- 4H-SiC (P6$_{3}$mc, #186), vanadium-on-Si substitution adjacent to a Sc-on-Si substitution, 4H polytype, charge +1, spin 1/2, on the quasi-cubic site of Si and the quasi-cubic site of Si, about C1 symmetry, nucleus: C with 4 Si at 1.88 to 1.90 Å, 2.81 Å from the atom with the most spin, the higher in isotropic coupling's size of 2 such: HSE isotropic ¹³C hyperfine coupling a 15.5 MHz, axial ¹³C hyperfine coupling b (A∥ = a + 2b) 8.33 MHz, net spin on the atom (in its Voronoi cell) 0.074 electrons, net s spin on the atom (in its PAW sphere) 0.004 electrons, net p spin on the atom (in its PAW sphere) 0.045 electrons
- cubic diamond (C), N$_{C}$–Mg$_{C}$ complex, charge 0, spin 1/2, about Cs symmetry, nucleus: C with 4 C at 1.48 to 1.55 Å, 1.48 Å from the atom with the most spin: r²SCAN on HSE06 geometries (remark: in a test radical the isotropic part was over 25% off the all-electron value) isotropic ¹³C hyperfine coupling a -15.8 MHz, axial ¹³C hyperfine coupling b (A∥ = a + 2b) 1.67 MHz